Simulation summary

gas-phase reaction HfEt(NMe2)3 → HfEt(NMe2)2 + NMe2 / a collision-limit estimate on ωB97M-V//PBE0-D3(BJ) (remark: not checked against measurements) / log10 of an upper bound on the high-pressure rate constant in s⁻¹ (200 °C): -25.1 / log10 of an upper bound on the high-pressure rate constant in s⁻¹ (300 °C): -17.2 / log10 of an upper bound on the high-pressure rate constant in s⁻¹ (400 °C): -11.7
gas-phase reaction NbCl4(OSiMe3) → NbCl4 + OSiMe3 / a collision-limit estimate on ωB97M-V//PBE0-D3(BJ) (remark: not checked against measurements) / log10 of an upper bound on the high-pressure rate constant in s⁻¹ (200 °C): -22.6 / log10 of an upper bound on the high-pressure rate constant in s⁻¹ (300 °C): -15.2 / log10 of an upper bound on the high-pressure rate constant in s⁻¹ (400 °C): -10.0
gas-phase reaction CoMe(CO)4 → Co(CO)4 + Me / a collision-limit estimate on CCSD(T)//PBE0-D3(BJ) (remark: not checked against measurements; a large T1 diagnostic) / log10 of an upper bound on the high-pressure rate constant in s⁻¹ (200 °C): -1.5 / log10 of an upper bound on the high-pressure rate constant in s⁻¹ (300 °C): 2.0 / log10 of an upper bound on the high-pressure rate constant in s⁻¹ (400 °C): 4.5
gas-phase reaction LaCl2(OSiMe3) → LaCl2 + OSiMe3 / a collision-limit estimate on ωB97M-V//PBE0-D3(BJ) (remark: not checked against measurements) / log10 of an upper bound on the high-pressure rate constant in s⁻¹ (200 °C): -43.9 / log10 of an upper bound on the high-pressure rate constant in s⁻¹ (300 °C): -32.9 / log10 of an upper bound on the high-pressure rate constant in s⁻¹ (400 °C): -25.1
gas-phase reaction ReEt(CO)5 → Re(CO)5 + Et / a collision-limit estimate on r2SCAN-D4//PBE0-D3(BJ) (remark: not checked against measurements) / log10 of an upper bound on the high-pressure rate constant in s⁻¹ (200 °C): -1.4 / log10 of an upper bound on the high-pressure rate constant in s⁻¹ (300 °C): 2.2 / log10 of an upper bound on the high-pressure rate constant in s⁻¹ (400 °C): 4.8
gas-phase reaction BH2Me → BH2 + Me / a collision-limit estimate on PBE0-D3(BJ) (remark: not checked against measurements) / log10 of an upper bound on the high-pressure rate constant in s⁻¹ (200 °C): -30.5 / log10 of an upper bound on the high-pressure rate constant in s⁻¹ (300 °C): -22.1 / log10 of an upper bound on the high-pressure rate constant in s⁻¹ (400 °C): -16.2
gas-phase reaction InH2(NH2) → InH2 + NH2 / a collision-limit estimate on ωB97M-V//PBE0-D3(BJ) (remark: not checked against measurements) / log10 of an upper bound on the high-pressure rate constant in s⁻¹ (200 °C): -18.4 / log10 of an upper bound on the high-pressure rate constant in s⁻¹ (300 °C): -12.2 / log10 of an upper bound on the high-pressure rate constant in s⁻¹ (400 °C): -7.8
gas-phase reaction Fe(OAc)3 → Fe(OAc)2 + OAc / a collision-limit estimate on r2SCAN-D4//PBE0-D3(BJ) (remark: not checked against measurements) / log10 of an upper bound on the high-pressure rate constant in s⁻¹ (200 °C): -14.1 / log10 of an upper bound on the high-pressure rate constant in s⁻¹ (300 °C): -8.2 / log10 of an upper bound on the high-pressure rate constant in s⁻¹ (400 °C): -4.1
gas-phase reaction Hf(OMe)3(OEt) → Hf(OMe)2(OEt) + OMe / a collision-limit estimate on PBE0-D3(BJ) (remark: not checked against measurements) / log10 of an upper bound on the high-pressure rate constant in s⁻¹ (200 °C): -31.2 / log10 of an upper bound on the high-pressure rate constant in s⁻¹ (300 °C): -22.2 / log10 of an upper bound on the high-pressure rate constant in s⁻¹ (400 °C): -15.9
gas-phase reaction InCl2(NEt2) → InCl(NEt2) + Cl / a collision-limit estimate on PBE0-D3(BJ) (remark: not checked against measurements) / log10 of an upper bound on the high-pressure rate constant in s⁻¹ (200 °C): -21.6 / log10 of an upper bound on the high-pressure rate constant in s⁻¹ (300 °C): -14.9 / log10 of an upper bound on the high-pressure rate constant in s⁻¹ (400 °C): -10.1
gas-phase reaction GeBr4 → GeBr3 + Br / a collision-limit estimate on ωB97M(2)//PBE0-D3(BJ) (remark: not checked against measurements) / log10 of an upper bound on the high-pressure rate constant in s⁻¹ (200 °C): -15.7 / log10 of an upper bound on the high-pressure rate constant in s⁻¹ (300 °C): -9.9 / log10 of an upper bound on the high-pressure rate constant in s⁻¹ (400 °C): -5.8
gas-phase reaction Nb(NtBu)Br3 → Nb(NtBu)Br2 + Br / a collision-limit estimate on ωB97M(2)//PBE0-D3(BJ) (remark: not checked against measurements) / log10 of an upper bound on the high-pressure rate constant in s⁻¹ (200 °C): -24.0 / log10 of an upper bound on the high-pressure rate constant in s⁻¹ (300 °C): -16.6 / log10 of an upper bound on the high-pressure rate constant in s⁻¹ (400 °C): -11.4